DFT results

BaSn2Te3 (C2/c); DFT (PBEsol); bulk modulus K: 30 GPa
Ge4Si7Sn5 (Pm); MACE-MPA-0 (machine-learned potential); bulk modulus K: 59 GPa